Calculated properties

| formula | system | method | remark | photon energy at which the O K-edge absorption cross section first reaches 0.25 Mb [eV] | O K-edge XAS centroid (528–548 eV) [eV] | energy of the 1st of 2 peaks in the oxygen K-edge X-ray absorption spectrum [eV] | absorption peak position E_peak at the O K edge (peak 2 of 2) [eV] |
|---|---|---|---|---|---|---|---|
| underdense amorphous InGaZnO4 of density 5.53 g/cm³ | O atom (neighbours Ga at 1.87 Å (which has 4 O), Zn at 1.88 Å (4 O), Ga at 2.07 Å (5 O), Zn at 2.20 Å (4 O)), defect-free quenched configuration #2, spectral broadening 1 eV, measured ZnO peak used as the energy calibration standard | LAK with a full core hole on r2SCAN geometries | such values missed their lab check; a learned potential made the glass | 532.25 | 538.67 | 536.0 | 541.3 |